Calculated properties

* Si (No. 227), ordered alloy with Sn substituting for 1 of 32 Si atoms, neutral Si31Sn cell of symmetry I-43m, in shear on (111) along [11-2], other stresses relaxed: r²SCAN length of the most stretched Si–Sn bond at 0% shear strain 2.539 Å, length of the most stretched Si–Sn bond at 1.4% shear strain 2.543 Å, length of the most stretched Si–Sn bond at 3.5% shear strain 2.548 Å, length of the most stretched Si–Sn bond at 7% shear strain 2.554 Å, length of the most stretched Si–Sn bond at 10.5% shear strain 2.560 Å, length of the most stretched Si–Sn bond at 14% shear strain 2.570 Å